hydrogen-occupied oxygen vacancy (one H) in amorphous InGaZnO4, averaged over sites by r²SCAN (remark: a learned potential made the glass; not checked against measurements; leaves out levels buried in the valence band, so may be too shallow; some of its traps are shallow in r2SCAN, and may ionise in a larger cell) -> filled Kohn-Sham defect level relative to the conduction band minimum (charge -1) -0.18 eV
H_O (one H on an O site) in amorphous In-Ga-Zn oxide with In:Ga:Zn = 4:1:1, mean over 3 sites with 3 In and 1 Zn nearby by HSE (remark: a learned potential made the glass; not checked against measurements; leaves out levels buried in the valence band; some of its traps are shallow in r2SCAN, and may ionise in a larger cell) -> filled Kohn-Sham defect level relative to the conduction band minimum (charge -1) -0.41 eV